We ran r2SCAN with HSE06 band edges on the $\mathrm{N_{O}}$ defect in KNa$_{2}$P$_{3}$O$_{9}$ (P-1) (most favourable growth environment for this defect, position 2i, (x, y, z) = (0.15, 0.87, 0.35)) and found that its formation energy (E$_{F}$ = E$_{g}$/2) is 1.13 eV.

When a SiO$_{2}$(001) (I-42d)/PbS(100) junction is calculated with r2SCAN+rVV10 with HSE06 band edges (remark: this method missed its lab check), the barrier height for electrons going from PbS to SiO$_{2}$ is 3.21 eV.

When Mg$_{3}$Au$_{2}$Zn$_{4}$ (C2/m) is calculated with DFT (r2SCAN), the electric field gradient (EFG) V$_{zz}$ at gold nuclei is 13.7 ×10²¹ V/m², the electric field gradient asymmetry η at the gold nucleus is 0.12, the magnitude of C$_{Q}$(Au) is 181 MHz and the highest Au NQR frequency is 90.6 MHz.

We ran HSE06 with spin–orbit coupling on n-type conduction in CdS (P6$_{3}$mc) and found that its S (600 K, doping 1e+20 cm⁻³) is -54 μV K⁻¹.